Crystal & Case & Theory & Remark & Thermochemical threshold energy at 0 K [eV] \\
\hline
the gas-phase dissociative ionization e⁻ + Co(SiH3)(CO)4 → Co(CO)4 + SiH3⁺ + 2 e⁻ & - & B2GP-PLYP-D3(BJ)//ωB97X-D3(BJ) & not checked against measurements; the double hybrid and the other functionals disagree; spin-contaminated & 12.44 \\
gas-phase dissociative ionization e⁻ + Ru(acac)3 → Ru(acac)2⁺ + acac + 2 e⁻ & acac: acetylacetonato & r2SCAN-D4//ωB97X-D3(BJ) & not checked against measurements; an electronic state is unsure & 9.52 \\
gas-phase electron-impact dissociative ionization e + W(CO)$_5$(NH$_3$) → W(CO)$_4$(NH$_3$)⁺ + CO + 2e & - & PBE0-D3(BJ)//ωB97X-D3(BJ) & not checked against measurements & 9.32 \\
the gas-phase dissociative electron attachment e⁻ + HCOOH → O2CH⁻ + H & parent molecule: formic acid & PBE0-D3(BJ)//ωB97X-D3(BJ) & not checked against measurements & 1.21 \\
gas-phase DI channel e⁻ + SOF$_2$ → 2e⁻ + SF$_2$⁺ + O & - & PBE0-D3(BJ)//ωB97X-D3(BJ) & not checked against measurements & 15.40 \\
loss of I⁻ from GaHI on gas-phase electron attachment to leave neutral GaH & - & ωB97M-V//ωB97X-D3(BJ) & not checked against measurements & -1.35 \\
dissociative (e, 2e) ionization of an isolated InH$_3$(C$_2$H$_4$) molecule into free C$_2$H$_4$ and the loosely bound complex InH$_3$⁺ & - & PBE0-D3(BJ)//ωB97X-D3(BJ) & not checked against measurements & 9.81 \\
reaction CHF$_2$CF$_2$CH$_2$F(g) + e⁻ → CHF$_2$CFCH$_2$F⁻(g, weakly bound fragment complex) + F(g) & parent molecule: 1,1,2,2,3-pentafluoropropane & B2GP-PLYP-D3(BJ)//ωB97X-D3(BJ) & not checked against measurements & 2.22 \\